First-principles data

crystal & symmetry & case & method & remark & result \\
\hline
Ga7AlAs7Sb & R3m & neutral Ga-on-As antisite (site 5 of 7), 48-atom cell & DFT (PBEsol) & doubtful: the moment doesn't fit the electron count, so bands are partly filled on this k-mesh & total magnetization of the cell 0.713 Bohr magnetons; maximum atom-resolved spin moment 0.077 Bohr magnetons \\
AgSbS2 (silver antimony disulfide) & #62 & phosphorus substitutional on antimony, 1-in-8 replacement & DFT-LDA & doubtful: it includes the strain energy of another functional's geometry & energy of substitution 0.4 eV \\